Simulation summary

Pd6CuAu [P2/m] by PET-OMat-S (machine-learned potential) → bulk elastic modulus 154 GPa
HfNi4Cd [F-43m] by r²SCAN+rVV10 → atomic volume 13.0 Å³ per atom